{"formula": "a single B adatom on monolayer 1T-ZrS2", "xc": "r²SCAN+rVV10", "remark": "may depend on the cell and k-mesh", "distance to the nearest S atom (at the easiest hop's saddle) [Å]": 1.80, "height above the clean surface's outermost atom (at the easiest hop's saddle) [Å]": -0.56, "Bader charge (at the easiest hop's saddle) [e]": 0.92, "magnitude of its Hirshfeld spin moment (at the easiest hop's saddle) [μB]": 0.00}
{"formula": "4H-SiC", "case": "S atom occupying a C lattice site adjacent to a Ti atom occupying a Si lattice site (SC–TiSi), 4H polytype, charge 0, spin 1, on the quasi-cubic site of C and the quasi-cubic site of Si, about C3v symmetry, nucleus: Ti with 4 C at 2.05 to 2.50 Å and 1 S at 2.31 Å, part of the defect and with the most spin", "xc": "HSE06", "remark": "transition-metal guests' couplings missed their lab check; much of the isotropic part may be the PAW potential's error; the orbital term is left out, and may be large", "principal ⁴⁷Ti hyperfine value (smallest in size) [MHz]": 15.3, "principal ⁴⁷Ti hyperfine value (middle in size) [MHz]": 29.3, "principal ⁴⁷Ti hyperfine value (largest in size) [MHz]": 29.3, "core-polarization part of the isotropic ⁴⁷Ti hyperfine coupling [MHz]": 32.8}